Simulation summary

Task: estimate the DFT (r2SCAN) result for MnAl2O4 spinel (remark: without scattering by spins).
Answer: aa component of the lattice thermal conductivity tensor at 300 K (BTE with r2SCAN force constants) 17.30 W/(m K), phonon thermal conductivity along b at 300 K from r²SCAN Boltzmann transport calculations 17.30 W/(m K), lattice contribution to the c-axis thermal conductivity at 300 K from Boltzmann transport theory at the r2SCAN level 17.30 W/(m K), Tr(κ_L)/3 of the isotopically pure material at 300 K (BTE, r2SCAN functional) 17.32 W/(m K) and κ_lat along the highest-conductivity axis (T = 300 K, r²SCAN) 17.30 W/(m K)

Q: What does r²SCAN with independent particles and HSE06's gap, at long wavelengths give for Sr(IO3)2·H2O in P21/c (gap: HSE06, wavelength: 589, thickness: 500)?
A: The n(0) (IPA) is 1.81 and the long-wavelength birefringence in the independent-particle approximation is 0.073.